r²SCAN-L predicts that $\mathrm{Pd_{V}}$ in tetragonal MgV$_2$O$_4$ [I4$_1$/amd, #141] (1 out of 8) has a near-Fermi-level density of states (DOS, window half-width ≈ 0.4 eV) of 0.452 states/eV per atom, a spin polarization near E$_F$ of 1.14 %, a net spin magnetic moment per cell of 1.245 μB and a max. atomic spin moment m$_s$ of 1.740 μB.
PBEsol predicts that the (010) surface of Ga4NP2As [Cm] (5.6 Å film) has a valence band maximum below the vacuum level of 5.3 eV.